Calculated properties

## Be6Te5O [P31m]
LDA results
effective mass of electrons: 0.39 mₑ

## ordered Mo0.5W0.5Ge2 [Cmmm]
PET-MAD-S 1.6 (machine-learned potential) results
formation energy: 0.0 eV atom⁻¹